Crystal; Space group; Case; Functional; Remark; Result
As₂O₂S; P1, triclinic; -; HSE06 hybrid DFT; -; calculated electronic band gap 3.40 eV
(0001) Na₁₁AgAl₄F₂₄ surface; R3, rhombohedral; -; r2SCAN meta-GGA; may be polar; E_surf 0.64 J/m2
Rb₂Sn₂O₃; R3̄m, rhombohedral; -; r2SCAN meta-GGA; -; calculated minimum direct band gap 1.37 eV
In4S3; C2/m; temperature: 600, bands: hse06, carriers: holes, doping: 19; r2SCAN's bands fitted to HSE06's (with spin-orbit coupling); -; HSE06+SOC band gap of the bands used 1.09 eV